Calculated properties

ordered In0.5Al0.5P0.5As0.5 (#160), (11-20) facet, slab thickness = 6.2 Å | PBE | mean nearest-neighbour (NN) spacing 2.453 angstrom | slab thickness d between the centres of the outermost atoms 4.884 angstrom | separation of the closest pair of atoms 2.361 angstrom
ε-Bi2O3, (001) facet, slab thickness = 5.6 Å | PBEsol | mean nearest-neighbour (NN) spacing 2.114 angstrom | slab thickness d between the centres of the outermost atoms 5.077 angstrom | separation of the closest pair of atoms 2.075 angstrom
sodium bismuth oxide NaBiO2 (#15), (001) facet, slab thickness = 9.6 Å | PBE | mean nearest-neighbour (NN) spacing 2.185 angstrom | slab thickness d between the centres of the outermost atoms 7.411 angstrom | separation of the closest pair of atoms 2.048 angstrom
RhAuPb4 intermetallic (#97), (100) facet, slab thickness = 13.9 Å | PBEsol | mean nearest-neighbour (NN) spacing 2.838 angstrom | slab thickness d between the centres of the outermost atoms 12.67 angstrom | separation of the closest pair of atoms 2.708 angstrom